Simulation summary

According to r2SCAN+D3(BJ), cadmium metaborate [#66] has a static dielectric constant κ of 9.7.
According to DFT (PBEsol), Cs4Sn3PbSb4 [#156] (remark: doubtful) has a static dielectric constant κ of 17.3.
According to DFT (PBEsol), CaMg2Ga2N4 [#8] has a static dielectric constant κ of 17.7.
According to DFT (PBEsol), Li2Ca4PNSe2 [#139] (remark: doubtful) has a static dielectric constant κ of 45.1.
At the DFT (r2SCAN) level, KMgRhCl6 [#149] shows a static dielectric constant κ of 5.2.
According to DFT (PBEsol), Na3Ag2AuF6 [#12] (+1.6% (001) biaxial strain) has a static dielectric constant κ of 5.8.
At the DFT (r2SCAN) level, calcium hexafluorotitanate [#225] shows a static dielectric constant κ of 5.9.
At the DFT (PBEsol) level, ScGaAlN3 [#107] (remark: doubtful) shows a static dielectric constant κ of 63.6.